A two-dimensional (2D) nanosheet of CuB2C8N8 was studied in DFT (r2SCAN), where its valence band maximum below the vacuum level equals 9.04 eV.

Rb2K2Zn2SiGe (Amm2, orthorhombic) was studied in DFT (r2SCAN), where its volume per atom equals 32.4 Å³ per atom.

A sheet of Mo2SeTe3 (C2/m) (1 layer) was studied in r2SCAN+rVV10 (remark: doubtful), where its EA equals 3.77 eV.

A two-dimensional (2D) nanosheet of RhPCl2 (P3m1, trigonal) (N = 3 layers) was studied in rVV10, where its cleaving energy equals 0.40 J m⁻².